r2SCAN+D3(BJ) run on PtSeS (space group #10) finished: alloy formation enthalpy from the R-3m parent compounds PtS2 and PtSe2 = 4.021 meV atom⁻¹